DFT results

ordered Sr0.75Ca0.25O (Pm-3m) by Boltzmann equation in r2SCAN+rVV10 -> mean fractional phonon linewidth ⟨Γ/ω⟩ at T = 300 K from vdW-corrected r²SCAN 17.9 %